First-principles data

According to PBEsol, RhRuAc₂Ge₂ (space group P4̄m2) has a bulk modulus K of 65 GPa.